{"formula": "α-cristobalite SiO2(101) with 4.9 F per nm²", "case": "etch step (*O)SiF3 + Cl(g) → *O• + SiClF3(g) (Cl• breaking the last Si-O back bond, from the Si side; once the site has reacted with 2 HF), 1.63 nm² cell", "xc": "HSE06-D3(BJ)//r2SCAN+rVV10 with a CCSD(T) cluster correction", "remark": "not checked against measurements", "ΔE_des of the gaseous product [eV]": 0.37}
{"formula": "β-Si3N4(0001) with 6.0 NH2 and 6.0 NH per nm²", "case": "etch step (*N)2(*NH)Si(NH2) + HF(g) + HF(g) → (*N)(*NH)SiF(NH2) + *NH + HF(g) (HF breaking the Si-N back bond (to *N), with a second HF as the proton's relay), 1.50 nm² cell", "xc": "HSE06-D3(BJ)//r2SCAN+rVV10", "remark": "not checked against measurements; a better way to the gas may need less", "ΔE_des of the gaseous product [eV]": 0.27}
{"formula": "amorphous form of AlOF", "case": "ligand transfer F* + SiHCl(CH3)2 → H* + SiFCl(CH3)2, which hands H to a top Al atom (originally bonded to 4 F and 2 O), cell area 1.39 nm²", "xc": "rev-vdW-DF2//r2SCAN+rVV10", "remark": "not checked against measurements; includes a rearrangement after desorption; one site of one small amorphous model; the starting site has a lower form", "ΔE_des of the gaseous product [eV]": -0.25}
{"formula": "Si(100)-(2×1):H, one H per surface dimer atom", "case": "reaction Si-H* + Sb(OEt)3 → Si-Sb(OEt)2* + EtOH (ligand exchange on a hydrogen-ended surface), surface supercell of 1.18 nm²", "xc": "rev-vdW-DF2//r2SCAN+rVV10", "remark": "not checked against measurements; includes a rearrangement after desorption", "energy of desorption of the gaseous product [eV]": -0.42}